Simulation summary

formula & space group & case & functional & remark & result \\
\hline
Fe₃Ir & - & film with its surfaces parallel to the (100) planes, about 8 Å thick ({0001} on the underlying hexagonal axes), with Ru for the outermost Fe & DFT-r2SCAN & - & N(E) within ~0.2 eV of EF 1.076 states/eV per atom; spin polarization around the Fermi energy 4.33 %; highest spin moment of any atom 2.421 μ_B \\
CoCuAl & P2₁/m & (100) facet, 3.8 Å film & DFT-r2SCAN & - & N(E) within ~0.2 eV of EF 0.552 states/eV per atom; spin polarization around the Fermi energy -15.70 %; highest spin moment of any atom 1.808 μ_B \\
PoSe3 & Im-3m & (001) surface, 14.7 Å film & DFT-r2SCAN & - & N(E) within ~0.2 eV of EF 0.563 states/eV per atom \\
NiFe & I4₁/amd & (001) facet, 12.4 Å film & PBEsol+SOC & doubtful & N(E) within ~0.2 eV of EF 1.046 states/eV per atom \\
Ti₄W & P2₁/m & (010) facet, 9.1 Å film & HISS & - & N(E) within ~0.2 eV of EF 0.774 states/eV per atom \\
Fe4CoAl2 & R-3m & - & HISS & - & N(E) within ~0.2 eV of EF 0.318 states/eV per atom; spin polarization around the Fermi energy -31.07 %; highest spin moment of any atom 3.030 μ_B \\
Ga₂Al₃O₈ & C2/m & (100) facet, 13.5 Å film & DFT (LDA) & - & N(E) within ~0.2 eV of EF 0.571 states/eV per atom \\
MoCo₃Si₅ & P3m1 & (112̄0) facet, 5.7 Å film & HISS & - & N(E) within ~0.2 eV of EF 0.344 states/eV per atom \\
PdPtGe & P6₃mc & (101̄0) facet, 14.2 Å film & r²SCAN+SOC & - & N(E) within ~0.2 eV of EF 0.379 states/eV per atom \\
ScCoGe & - & (10-10) film, about 11 Å thick (on the ordered crystal's own axes) & DFT-PBEsol & - & N(E) within ~0.2 eV of EF 0.870 states/eV per atom \\
V₃Cr₂Al₂ & R3̄m & (101̄1) facet, 14.3 Å film & DFT-r2SCAN & doubtful & N(E) within ~0.2 eV of EF 0.512 states/eV per atom; spin polarization around the Fermi energy 18.78 %; highest spin moment of any atom 3.583 μ_B \\
WIr₈ & I4/mmm & (001) facet, 5.8 Å film & vdW-DF3-opt1 & - & N(E) within ~0.2 eV of EF 1.298 states/eV per atom \\
SrMgZnGa₂ & I4̄m2 & (100) facet, 8.7 Å film & optB88-vdW & - & N(E) within ~0.2 eV of EF 0.484 states/eV per atom \\
VW₃Cr₄ & P4/mmm & (110) facet, 6.3 Å film & DFT-r2SCAN & - & N(E) within ~0.2 eV of EF 1.103 states/eV per atom \\
Mg₄Au₂In & R3̄m & - & DFT-HSE06 & - & N(E) within ~0.2 eV of EF 0.307 states/eV per atom \\
LaPd₂Ga & R3̄m & (112̄0) facet, 6.6 Å film & TM & - & N(E) within ~0.2 eV of EF 0.624 states/eV per atom \\
In₃NAsSb & Cm & - & MS-PBEl & - & N(E) within ~0.2 eV of EF 0.123 states/eV per atom \\
Rh₂Cu₂Zn₃ & R3̄m & - & DFT-PBEsol & - & N(E) within ~0.2 eV of EF 0.440 states/eV per atom \\
Sr₄In₂Ga & - & film with its surfaces parallel to the (101̄1) planes, about 14 Å thick (on the ordered crystal's own axes), with La for the outermost Sr & DFT-r2SCAN & - & N(E) within ~0.2 eV of EF 0.884 states/eV per atom \\
Nb₂W₃Mo₄ & P3̄m1 & (112̄0) facet, 8.9 Å film & DFT-HSE06 & - & N(E) within ~0.2 eV of EF 0.526 states/eV per atom \\
TaPd₂ & - & film with its surfaces parallel to the (001) planes, about 12 Å thick, with Ni for the outermost Pd & DFT (LDA) & - & N(E) within ~0.2 eV of EF 0.788 states/eV per atom \\
MgPdGa & - & film with its surfaces parallel to the (101̄0) planes, about 8 Å thick (on the ordered crystal's own axes) & BLYP & - & N(E) within ~0.2 eV of EF 0.410 states/eV per atom \\
RhO₂ & Pa3̄ & (001) facet, 14.4 Å film & DFT-HSE06 & - & N(E) within ~0.2 eV of EF 0.587 states/eV per atom \\
Sc₃CuZn₃Si₂ & P6̄2m & - & DFT-r2SCAN & - & N(E) within ~0.2 eV of EF 0.254 states/eV per atom \\